InGaZnO$_4$ (amorphous), O atom (neighbours Zn at 2.02 Å (which has 4 O), Zn at 2.04 Å (4 O), In at 2.06 Å (5 O), In at 2.16 Å (6 O)), pristine, quenched model 4, 1 eV broadening, energies calibrated against the measured ZnO peak; r2SCAN with half a core hole (remark: such values missed their lab check; a learned potential made the glass); oxygen K-edge photoabsorption onset (defined by σ reaching 0.25 Mb) 531.64 eV; centre of gravity of the oxygen K-edge X-ray absorption spectrum over 528–548 eV 538.88 eV; O K-edge NEXAFS peak position (1st of 2) 535.3 eV; energy of the 2nd of 2 maxima in the oxygen K-edge X-ray absorption spectrum 537.9 eV